First-principles data

Calculations on the (001) surface of ZrNiGe (space group Pnma) (3.6 Å film) with r2SCAN+rVV10 yield a vacuum work function of 3.55 eV. Calculations on the (001) monoclinic TiWO₃ surface (space group C2/m) (13.3 Å film) with HSE06 yield a vacuum work function of 2.83 eV. Calculations on the (010) orthorhombic Pd₄Au₅ surface (space group Immm) (8.5 Å film) with PBEsol yield a vacuum work function of 5.00 eV. With PBEsol, we obtain for the (110) tetragonal AgCu₇ surface (space group P4/mmm) (9.2 Å film) a vacuum work function of 4.55 eV. Calculations on the (100) tetragonal MgLa₂Y surface (space group I4̄m2) (7.4 Å film) with r²SCAN yield a vacuum work function of 2.98 eV. With PBEsol, we obtain for the (101) tetragonal FeCoPd₄ surface (space group P4/mmm) (10.5 Å film) a vacuum work function of 4.66 eV. With HSE06, we obtain for the (010) orthorhombic LiO₃ surface (space group Imm2) (5.0 Å film) a vacuum work function of 6.67 eV. With HSE06, we obtain for the (0001) surface of Co3Zn2Ge2 (space group R-3m) (6.4 Å film) a vacuum work function of 3.70 eV. With SOGGA, we obtain for the (110) tetragonal RhPt₄ surface (space group I4/m) (8.7 Å film) a vacuum work function of 5.33 eV. With SOGGA, we obtain for the (0001) rhombohedral FeRh₄Si₂ surface (space group R3̄m) (19.9 Å film) a vacuum work function of 4.41 eV. Calculations on the (001) monoclinic Pt₃Sn₄ surface (space group C2/m) (10.8 Å film) with PBEsol yield a vacuum work function of 4.59 eV. With mBEEF, we obtain for the (100) tetragonal BaAg₂Al₂ surface (space group I4/mmm) (6.7 Å film) a vacuum work function of 3.12 eV.